monoclinic Ga$_2$S$_3$ in Cc | DFT (r2SCAN) | heat of formation -0.81 eV atom⁻¹ [measured: formation enthalpy = -122.8 kcal/mol, or -1.065 eV/atom (298 K)]
Zr3RhS in Cmcm, (010) surface | DFT (r2SCAN) | E$_{vac}$ − E$_F$ 4.07 eV
olivine-type Mn$_2$SiS$_4$ in Pnma, (201) slab | DFT (r2SCAN) | surface energy σ 0.46 J/m^2
Ba16Sc7TiMo8O48 in Fmm2 | r2SCAN+U | V/N 13.7 Å3/atom
SrCaMg(BO3)2 in Cm, (001) surface | DFT (r2SCAN) | surface energy σ 0.65 J/m^2
In3AlP4 in I-42m | hybrid DFT (HSE06) | heat of formation -0.43 eV atom⁻¹
Y$_3$BiO$_7$ (yttrium bismuth oxide) in Cmcm | r2SCANh | theoretical band gap 2.85 eV
V3Co in Pm-3n, (110) surface, no spin | DFT (r2SCAN) | E$_{vac}$ − E$_F$ 4.10 eV